Computed values

Al diffusion along the coincidence interface of Ir(111) with Ti-terminated TiN(111) (matched at 16:13 surface cells, rotated by 13.9°, TiN strained by 0.8% and 0.8%) was studied in r2SCAN (remark: this method missed its lab check; an idealized interface), where its substitutional aluminum energy relative to the most stable aluminum state there equals 0.00 eV.